{"formula": "In5GaAs2PSb3", "sg": "Pm", "xc": "HSE06", "remark": "doubtful: it includes the strain energy of another functional's geometry", "alloy formation enthalpy from the Pm parent compounds In5GaAs3Sb3 and In5GaP3Sb3 [meV per atom]": -1.018}